Calculated properties

r2SCAN+rVV10 predicts that Zn2CrSe4 (space group P-42m) has an energy of formation of -0.5 eV per atom.

vdW-DF-cx gives Ag3SF2 (space group Immm) an energy of formation of -0.8 eV per atom.

DFT-HSE06 gives Zr2C (space group P-3m1) an energy of formation of -0.7 eV per atom.

DFT-PBEsol predicts that CsLiWO4 (space group I-4) has an energy of formation of -2.2 eV per atom.

MACE-MPA-0 (machine-learned potential) predicts that Ir2Co4PtGeSi4 (space group I4mm) has an energy of formation of -0.4 eV per atom.

MACE-MPA-0 (machine-learned potential) predicts that ZrGeO4 (space group P21/c) has an energy of formation of -2.6 eV per atom.

optB88-vdW gives TaIrCo4 (space group F-43m) an energy of formation of -0.2 eV per atom.

SevenNet-0 (machine-learned potential) gives BaSrHfS4 (space group Cmcm) an energy of formation of -1.9 eV per atom.

DFT-r2SCAN predicts that Mg2Zn2TeS3 (space group Cm) has an energy of formation of -1.2 eV per atom.

DFT-PBEsol predicts that Li3MgMo2Pd18 (space group I4mm) has an energy of formation of -0.2 eV per atom.

SevenNet-0 (machine-learned potential) gives La5Si2O12 (space group C2/m) an energy of formation of -3.1 eV per atom.

rVV10 predicts that C4N5Se3 (space group P-1) has an energy of formation of 0.4 eV per atom.